{"formula": "methylated amorphous SiO2 (a model of SiOCH), with 2.8 Si-CH3 and 1.4 OH per nm², carrying the product of Mo(CO)6 → Mo(CO)5* + CO", "case": "reaction Mo(CO)5* + H2 → Mo(CO)5(H2) (which leaves the surface), in-plane cell area 1.45 nm², pressure of the gas 10 Pa", "xc": "transition-state theory on HSE06-D3(BJ)//r2SCAN+rVV10", "remark": "not checked against measurements; one patch of a glass that a learned potential made; the slab may have a lower form", "log10(net TOF / s⁻¹) at 150 °C, without competing reactions": -0.9, "log10(net TOF / s⁻¹) at 250 °C, without competing reactions": 0.1, "log10(net TOF / s⁻¹) at 350 °C, without competing reactions": 0.8, "log10(net TOF / s⁻¹) at 450 °C, without competing reactions": 1.3}
{"formula": "bare ruthenium(10-10)", "case": "reaction MoOCl4 → MoCl4* + O*, in-plane cell area 0.92 nm², pressure of the gas 10 Pa", "xc": "transition-state theory on rev-vdW-DF2//r2SCAN+rVV10", "remark": "this method missed its lab check on sticking probabilities; a bond of the adsorbed molecule is much longer than in the gas; a higher saddle may lie on the way; its electronic state is in doubt; r2SCAN+rVV10's magnetism here may be an artefact; the product can fall back, so it assumes a further step that takes 1 s; with estimated vibrations", "log10(net TOF / s⁻¹) at 150 °C, without competing reactions": 4.1, "log10(net TOF / s⁻¹) at 250 °C, without competing reactions": 3.7, "log10(net TOF / s⁻¹) at 350 °C, without competing reactions": 3.2, "log10(net TOF / s⁻¹) at 450 °C, without competing reactions": 2.7}